DFT results

With DFT-r2SCAN, we obtain for CrRe2Ir2 (P63/mmc) a formation enthalpy of -0.15 eV atom⁻¹.

Calculations on GeAs2Te4 (R-3m) with DFT-r2SCAN yield a mass density of 6.07 g cm⁻³, an energy relative to the most stable decomposition products of 47 meV atom⁻¹ and an atomization energy per atom of 2.65 eV atom⁻¹. When it is measured, the density is 6.26 g/cm³ (trigonal, X-ray density).

Calculations on Al2MoO6 (P42/mnm) with DFT-r2SCAN yield a shear elastic modulus of 136 GPa and a Young modulus of 341 GPa.

With DFT-r2SCAN, we obtain for MgPt2Zn (I4/mmm) a calculated bandgap of 0.00 eV.

With DFT-r2SCAN, we obtain for potassium tetrahydroaluminate (I41/a) a magnetic moment per atom of 0.00 μB per atom.

With DFT-r2SCAN, we obtain for PuW2O7 (Cmc21) a formation enthalpy of -2.55 eV atom⁻¹.

Calculations on SrAcMnFeO6 (P4/nmm) with r²SCAN+U yield a mass density of 7.27 g cm⁻³ and an energy relative to the most stable decomposition products of -24 meV atom⁻¹.

Calculations on Mn7O8 (Fm-3m) (double counting: following, kelvin: 600) with PBEsol+DMFT at 600 K, paramagnetic yield a gap in the paramagnetic DMFT spectral function of 2.8 eV, a largest PM-state long-lived site magnetic moment along one axis calculated with DMFT of 4.8 μB and a largest single-axis instantaneous local moment from dynamical mean-field theory of 4.85 μB.

With PBE+U, we obtain for Li2MnFeO4 (C2/c) a maximum atomic magnetic moment μ_max of 3.88 μB, a magnetization of 0.00 T and an energy of the lowest non-ferromagnetic order relative to the ferromagnetic state of -52 meV per magnetic atom.

Calculations on Ba2MnTcO6 (Pnnm) with r²SCAN+U yield a mass density of 6.05 g cm⁻³.

Calculations on Eu2H2O (P-3m1) with DFT-r2SCAN yield a V/N of 14.7 A^3/atom.

Calculations on KAlP2S6 (P312) with DFT-r2SCAN yield a magnetic moment per atom of 0.00 μB per atom.

With DFT-r2SCAN, we obtain for Ba2CuO2F2 (I4/mmm) a shear elastic modulus of 38 GPa and a Young modulus of 100 GPa.

Calculations on Y2CdO2Cl4 (P21/m) with DFT-HSE06 yield a calculated minimum direct band gap of 5.38 eV.

Calculations on Fe8Si3O16 (P1) with r²SCAN+U yield a calculated bandgap of 0.76 eV.

With DFT-r2SCAN, we obtain for MnNi2Be (P4/mmm) a V/N of 10.2 A^3/atom.

Calculations on FeVO3 (P-1) with r²SCAN+U yield a calculated minimum direct band gap of 1.21 eV.

Calculations on Rb2VO3 (C2/m) with r²SCAN+U yield a formation enthalpy of -2.24 eV atom⁻¹.

With DFT-r2SCAN, we obtain for Pt5Si2 (I4/m) a V/N of 15.8 A^3/atom.

Calculations on LiCuRuF6 (C2) with r²SCAN+rVV10 yield a V/N of 10.7 A^3/atom.

With DFT-HSE06, we obtain for BC (C2/m) a magnetic moment per atom of 0.00 μB per atom.

With DFT-r2SCAN, we obtain for Rh4Bi3Sb (Pm) an incompressibility of 125 GPa.

Calculations on RbK2Cd3Sb3 (P-62m) with HSEsol yield a V/N of 35.3 A^3/atom.

Calculations on KAgAu2Se2 (P3121) with DFT-HSE06 yield a calculated minimum direct band gap of 2.47 eV and a mass density of 6.17 g cm⁻³.